First-principles data

a-InGaZnO4 (cooling rate 270 K/ps), Ga atom (bonded to 5 O; 3.90 Å from the defect) at interstitial H (charge +1; as a hydroxyl; nearest metals Zn at 2.2 Å, Ga at 2.4 Å, Zn at 2.6 Å, Zn at 2.7 Å and In at 2.7 Å) by r2SCAN (remark: such values missed their lab check; a learned potential made the glass) → quadrupole interaction constant C_Q of the ⁷¹Ga nucleus -17.5 MHz, quadrupolar asymmetry 0.66
α-cristobalite SiO2(101) with 2.4 OSiMe3 and 2.4 OH per nm², etch step (*O)Si(CH3)3 + SF4(g) → (*O)SiF(CH3)2 + CH3(SF3)(g) (SF4 replacing CH3), 1.63 nm² cell by r2SCAN+rVV10 (remark: this method missed its lab check on barriers; a lower path may exist) → E(TS) − E(adsorbed state) 2.12 eV, energy of the transition state relative to the isolated reactants 1.78 eV, barrier for the reverse step, starting from the adsorbed products 4.32 eV, overall barrier including desorption (largest rise from any state to a later one) 2.12 eV